Calculated properties

film of Cd (0001) on CeO2 (111) | r2SCAN+rVV10 | interfacial separation 2.51 Å